When NiAl (Pm-3m, No. 221) (in uniaxial strain normal to (111), lateral lattice held) is calculated with r²SCAN (remark: past the first instability in r2SCAN), the in-plane normal stress along [1-10] at maximum stress (tension positive) is 14.9 GPa, the in-plane normal stress perpendicular to [1-10] at maximum stress (tension positive) is 14.9 GPa, the shortest Ni–Al bond length at peak stress among bonds present in the unstrained crystal is 2.56 angstrom, the length of the longest original Ni–Al bond at the stress maximum is 3.15 angstrom, the min. Ni-Ni distance at max. stress (neighbors defined at zero strain) is 3.14 angstrom and the length of the longest original Ni–Ni bond at the stress maximum is 3.14 angstrom.

When Ta (Im-3m, No. 229) (in biaxial tension in (111), equal strains in the plane, free along its normal) is calculated with r²SCAN (remark: past the first instability in r2SCAN), the in-plane normal stress along [1-10] at maximum stress (tension positive) is 35.5 GPa, the in-plane normal stress perpendicular to [1-10] at maximum stress (tension positive) is 35.5 GPa, the min. Ta-Ta distance at max. stress (neighbors defined at zero strain) is 2.51 angstrom and the length of the longest original Ta–Ta bond at the stress maximum is 3.79 angstrom.

When TaN (P-6m2, No. 187) (WC-type structure, in uniaxial strain normal to (0001), lateral lattice held) is calculated with r²SCAN (remark: past the first instability in r2SCAN), the in-plane normal stress along [2-1-10] at maximum stress (tension positive) is 9.22 GPa, the in-plane normal stress perpendicular to [2-1-10] at maximum stress (tension positive) is 9.22 GPa, the shortest Ta–N bond length at peak stress among bonds present in the unstrained crystal is 2.56 angstrom and the length of the longest original Ta–N bond at the stress maximum is 2.56 angstrom.

When SiO2 (P3_121, No. 152) (α-quartz structure, in uniaxial strain normal to (10-10), lateral lattice held) is calculated with r²SCAN, the in-plane normal stress along [-12-10] at maximum stress (tension positive) is 6.96 GPa, the in-plane normal stress perpendicular to [-12-10] at maximum stress (tension positive) is 14.3 GPa, the shortest Si–O bond length at peak stress among bonds present in the unstrained crystal is 1.63 angstrom and the length of the longest original Si–O bond at the stress maximum is 1.85 angstrom.

We ran r²SCAN on Ga2O3 (C2/m, No. 12) (β-gallia-type structure, axes b < c < a, β = 104°, in biaxial tension in (001), equal strains in the plane, free along its normal) (remark: past the first instability in r2SCAN) and found that its in-plane normal stress along [010] at maximum stress (tension positive) is 33.8 GPa, its in-plane normal stress perpendicular to [010] at maximum stress (tension positive) is 21.5 GPa, its shortest Ga–O bond length at peak stress among bonds present in the unstrained crystal is 1.84 angstrom and its length of the longest original Ga–O bond at the stress maximum is 2.27 angstrom.

We ran r²SCAN on TiSi2 (Fddd, No. 70) (C54 structure, axes b < a < c, in uniaxial strain normal to (100), lateral lattice held) and found that its in-plane normal stress along [010] at maximum stress (tension positive) is 2.38 GPa, its in-plane normal stress perpendicular to [010] at maximum stress (tension positive) is 1.43 GPa, its shortest Ti–Si bond length at peak stress among bonds present in the unstrained crystal is 2.59 angstrom, its length of the longest original Ti–Si bond at the stress maximum is 3.16 angstrom, its min. Si-Si distance at max. stress (neighbors defined at zero strain) is 2.5 angstrom and its length of the longest original Si–Si bond at the stress maximum is 2.95 angstrom.

When TiN (Fm-3m, No. 225) (in biaxial tension in (100), equal strains in the plane, free along its normal) is calculated with r²SCAN (remark: past the first instability in r2SCAN), the in-plane normal stress along [010] at maximum stress (tension positive) is 40.4 GPa, the in-plane normal stress perpendicular to [010] at maximum stress (tension positive) is 40.4 GPa, the shortest Ti–N bond length at peak stress among bonds present in the unstrained crystal is 2 angstrom and the length of the longest original Ti–N bond at the stress maximum is 2.45 angstrom.

We ran r²SCAN on Ge (Fd-3m, No. 227) (in biaxial tension in (111), equal strains in the plane, free along its normal) and found that its in-plane normal stress along [1-10] at maximum stress (tension positive) is 12.7 GPa, its in-plane normal stress perpendicular to [1-10] at maximum stress (tension positive) is 12.7 GPa, its min. Ge-Ge distance at max. stress (neighbors defined at zero strain) is 2.48 angstrom and its length of the longest original Ge–Ge bond at the stress maximum is 2.81 angstrom.